Calculated properties

Compound, System, Functional, Remark, Voronoi atomic spin population ρ [electrons]
diamond cubic Si, "Pt at an interstitial site (Ptᵢ), charge +1, spin 1/2, about C2h symmetry, nucleus: Si with 4 Si at 2.32 to 2.58 Å and 1 Pt at 2.39 Å, with the most spin, mean of 2 alike", DD-PBE0 on HSE06 geometries, probably depends on the cell's size, 0.086
4H-SiC, "complex of a missing Si atom and a P atom occupying a Si lattice site (v_{Si}–P_{Si}), 4H polytype, charge 0, spin 3/2, on the hexagonal site of Si and the quasi-cubic site of Si, about Cs symmetry, nucleus: Si with 4 C at 1.84 to 1.90 Å, 3.71 Å from the atom with the most spin, mean of 2 alike", PBEsol on HSE06 geometries, -, 0.014